Calculated properties

r2SCAN+rVV10 gives the (101) face of CdSiP2 (I-42d, #122) (remark: perhaps lowered by a distortion) a surface energy of 1.11 J/m².

DFT (r2SCAN) gives the (102) surface of V3Mn2Ru (P4/mmm) a surface energy of 2.49 J/m².

r2SCAN+rVV10 gives the (010) face of Ti5Sb3 (Pnma, #62) a surface energy of 1.16 J/m².

DFT (r2SCAN) gives the (001) face of CaB2C2 (I4/mcm, #140) (remark: may be polar) a surface energy of 1.88 J/m².

DFT (r2SCAN) gives the (21-30) face of ZrNiAl-type GdPdAl a surface energy of 1.34 J/m².

r2SCAN+rVV10 gives the (100) surface of C6H18B10O2 (P-1) a surface energy of 0.10 J/m².

DFT (r2SCAN) gives the (01-15) face of ordered LaTe0.75S0.25 (R-3m, #166) a surface energy of 0.61 J/m².

r2SCAN+rVV10 predicts that the (001) surface of La4YTe7 (C2/m) has a surface energy of 0.56 J/m².

DFT (r2SCAN) gives the (11-20) face of Dy2AuZn16 (R3m, #160) a surface energy of 1.26 J/m².

DFT (r2SCAN) predicts that the (100) face of monoclinic SrAl2O4 has a surface energy of 1.31 J/m².

r2SCAN+rVV10 gives the (0001) surface of TlLuTe2 (R-3m) a surface energy of 0.33 J/m².

DFT (r2SCAN) gives the (010) face of BaMg2O3 (Cmc2_1, #36) a surface energy of 0.86 J/m².